First-principles data

Formula  Symmetry  Theory  Result
clinopyroxene CaFeGe2O6  -  r2SCAN+U  elastic constant (C46) 4.1 GPa
V3RuIr2  P4/mmm  r2SCAN meta-GGA  states at the Fermi level 0.86 per eV per atom